DFT results

Compound  Space group  Theory  Result  measured
cubic BaTiO3  Pm-3m, #221  HSE03  calculated band-gap energy 2.97 eV  band gap = 3.41 eV (thermal gap from high-temperature equilibrium conductivity (above 600 C), conductivity minimum vs PO2)
cubic intermetallic Fe3In  Pm-3m, #221  DFT-PBEsol  softest optical mode frequency at q = 0 (negative if unstable) 142.3 cm-1  -